1. BaPdS2 [#63]: GGA-PBEsol E_form -1.3 eV per atom
2. Rh6CuAl5 [#65]: PET-MAD-S 1.6 (machine-learned potential) E_form -1.0 eV per atom
3. TiAl [I41/amd]: GGA-PBEsol E_form -0.4 eV per atom [observed: TiAl (δ): formation enthalpy -73.9 kJ/mol]
4. In2Te [#63]: LDA (remark: doubtful: it includes the strain energy of another functional's geometry) E_form -0.2 eV per atom [observed: In2Te (orthorhombic, Pnnm): formation enthalpy -79.9 kJ/mol, or -0.276 eV/atom (298 K)]
5. PtSbSe [#31]: r²SCAN E_form -0.5 eV per atom
6. Sr2SnO4 [P42/ncm]: SevenNet-l3i5 (machine-learned potential) E_form -2.4 eV per atom
7. Sr3Sn2GeF18 [#71]: r²SCAN E_form -3.3 eV per atom
8. SrLa4 [#139]: OFR2 (remark: doubtful: it includes the strain energy of another functional's geometry) E_form 0.1 eV per atom
9. Hf4TiVN4 [Cm]: SCAN (remark: doubtful: it includes the strain energy of another functional's geometry) E_form -1.6 eV per atom
10. ordered SnW0.5Mo0.5S4 [#187]: BEEF-vdW E_form -0.4 eV per atom
11. TiMo2W3PtAl [#1]: r²SCAN E_form -0.2 eV per atom
12. MnFeCo4Ni4 [Pmm2]: GGA-PBEsol (remark: doubtful) E_form 0.0 eV per atom